Computed values

At the revPBE level, the (110) B2 NiMn surface (Pm-3m, #221) (t_film = 6.1 Å) shows a work function Φ of 4.27 eV.